Computed values

## gaseous GaCl3(NMe3)⁺, doublet, in loosely held pieces, cation of: trichloro(trimethylamine)gallium
ωB97X-D3(BJ) results
ZPVE: 3.382 eV

## gaseous MoOCl(OMe)⁺, doublet, cation of: chloro(methoxo)oxomolybdenum
ωB97X-D3(BJ) results
ZPVE: 1.273 eV
min. harmonic vib. freq.: 58 cm⁻¹
highest harmonic frequency ω$_{max}$: 3204 cm⁻¹